Formula	Space group	Case	Theory	Result	experimental value
MoPtAl₂ intermetallic	P4/mmm, tetragonal	-1% equibiaxial strain in (001)	hybrid DFT (HSE06)	density of states within about 0.2 eV of the Fermi level 0.408 states/eV per atom; mean Fermi velocity 3.366 10⁵ m/s; energy relative to the unstrained cell 3.612 meV/atom; mean in-plane stress, positive in tension -3.974 GPa	-
AgAlS2	P3m1	-	hybrid DFT (HSE06)	computed band gap 2.86 eV	AgAlS2 (chalcopyrite, I-42d): band gap 3.13 eV
mercury hafnium titanium nitride (Hg₃HfTi₂N₆)	C2/m, monoclinic	-	DFT (r2SCAN)	volume 13.7 Å³ per atom	-
hafnium tin oxide (HfSnO₄)	I4̄m2, tetragonal	-	DFT (r2SCAN)	lattice constant a 3.962 Å; lattice constant c 10.62 Å; density 7.199 g/cm³; mean distance to the nearest neighbour 2.051 Å	-